Calculated properties

Cu2HgGeTe2Se2 [C2]
functional: r2SCAN+rVV10
ε2^inter(3 eV): 8.8
ε2^inter(5 eV): 8.7

CuZnP [#160]
functional: r²SCAN
(ρλ)_max (worst transport axis): 148 ×10⁻¹⁶ Ω m²

Cs3SrCd2Cl9 [#164]
functional: HSE06
computed Eg (direct): 4.63 eV
computed E_gap with SO coupling: 4.60 eV

C4H7CuNO5 [#14]
functional: r2SCAN+rVV10
elastic constant C44: 5.8 GPa
elastic constant C55: 13.3 GPa
elastic constant C66: 18.6 GPa
elastic constant C15: -1.1 GPa
elastic constant C25: -1.5 GPa
elastic constant C35: 3.7 GPa

Y2MgCu [#123]
functional: r²SCAN
remark: metallic, and in good metals electrons carry most of the heat
B/G ratio: 1.87
P-wave velocity VP: 4.50 km s⁻¹
transverse elastic wave velocity vt: 2.51 km s⁻¹
average elastic wave velocity vm: 2.80 km s⁻¹
Debye temperature TD: 287 K
minimum lattice thermal conductivity: 0.63 W/(m·K)

Ti2Al3 [#83]
functional: r²SCAN
average Bader volume of Ti: 12.7 Å^3
average Bader volume of Al: 18.0 Å^3

Sr2RuPt3Ge4 [#115]
functional: r²SCAN
hyperbolic spectral bandwidth Δ(ħω): 0.00 eV
average interband ε₂ between 800 and 2500 nm: 36

La3PtGa5O14 [#150]
functional: r²SCAN
me* (∥ ab): 33 m0
me* along c: 2.0 m0

AuPF6 [Fm-3m]
functional: r²SCAN
E_above_hull: 159 meV/atom
E_coh: 3.64 eV/atom
density: 4.02 g/cm³
formation energy E_f calculated with spin–orbit coupling (SOC): -2.110 eV/atom

cubic cesium lithium molybdate
functional: r²SCAN
elastic constant C11: 47.0 GPa
elastic constant C12: 31.4 GPa
elastic constant C44: 19.9 GPa

FeRuIrGe [#216]
functional: r²SCAN
color coordinate L*: 78
CIELAB a*: 2
CIELAB b* (+ yellow, − blue): -2
CIELAB chroma C*: 2

SrCo(PO4)2 [#12]
functional: HSE06
maximum absolute local magnetic moment on Co (atomic-sphere integration): 0.85 Bohr magnetons

C16H24Br2N4O2S2 [#2]
functional: r2SCAN+rVV10
m*h (6° off [10−1]): 2.1 m0
m*h (6° off [101]): 3.0 m0

RbYSe2 [P63/mmc]
functional: r2SCAN with spin–orbit coupling
SOC-induced valence-band spin splitting: 0.00 meV
valence-band spin-splitting coefficient α: 0.00 eV Å
SOC-induced conduction-band spin splitting: 0.00 meV
spin-splitting parameter α of the conduction band: 0.00 eV Å

C10H11ClCuN4O [#2]
functional: r2SCAN+rVV10
average Bader volume of Cu: 11.2 Å^3
average Bader volume of C: 10.4 Å^3
average Bader volume of O: 15.9 Å^3
average Bader volume of N: 12.0 Å^3
average Bader volume of H: 5.9 Å^3
average Bader volume of Cl: 31.1 Å^3

Pd3Bi2 [#72]
functional: r²SCAN
volume-specific absorption cross-section σ_abs/V of a small sphere in H₂O (400–700 nm): 16 μm²/μm³
volume-specific absorption cross-section σ_abs/V of a small sphere in H₂O (700–1350 nm): 4.3 μm²/μm³